Computed values

According to mBEEF, copper indium iron sulfide (Cu3In2FeS6) in No. 5 (remark: not the ground state; doubtful: it includes the strain energy of another functional's geometry) has an energy of mixing from CuInS2 and CuFeS2 in the P-4m2 structure of -70.11 meV/atom.